DFT results

| crystal | symmetry | case | functional | ²⁷Al C_Q [MHz] | net spin within the atom's Voronoi cell [electrons] |
|---|---|---|---|---|---|
| wurtzite AlN | P63mc | Cd on Al's site, charge 0, spin 1/2, about C3v symmetry, nucleus: Al with 4 N at 1.89 to 1.92 Å, 7.14 Å from the atom with the most spin | DD-PBE0 on HSE06 geometries | 2.27 | 0.002 |
| α-Al2O3 | R-3c | rhodium in an interstitial position, charge +2, spin 1/2, about Ci symmetry, nucleus: Al with 6 O at 1.80 to 2.10 Å, 2.86 Å from the atom with the most spin, mean of 2 alike | r²SCAN on HSE06 geometries | 2.62 | -0.001 |